Calculated properties

At the GGA-PBE level, monoclinic AlIn2O6Sc (Cm, No. 8) (-2% [100] uniaxial strain) shows a d_max from Al to its first coordination shell of 2.273 Å and a ⟨ε⊥⟩ of 0.875 %.

According to rev-vdW-DF2, monoclinic AlB4N5 (Cm, No. 8) (at 8 gigapascals) has a d_max from Al to its first coordination shell of 1.827 Å and a volumetric change of -11.16 %.

At the GGA-PBE level, In3AlP3As (Amm2) (at 1 GPa) shows a d_max from Al to its first coordination shell of 2.704 Å and a volumetric change of -1.316 %.

According to GGA-PBEsol, orthorhombic Al4CuIr2Ni (Cmmm, No. 65) (-1.2% [010] uniaxial strain) has a d_max from Al to its first coordination shell of 3.061 Å and a ⟨ε⊥⟩ of 0.443 %.